Calculated properties

We ran BLYP on a substitutional selenium impurity at the oxygen site (SeO) (site 1 of 2) in ramsdellite TiO₂ [Pnma, orthorhombic] (site fraction 1/16) (remark: doubtful: it includes the strain energy of another functional's geometry) and found that its substitution energy E_sub is 4.61 eV.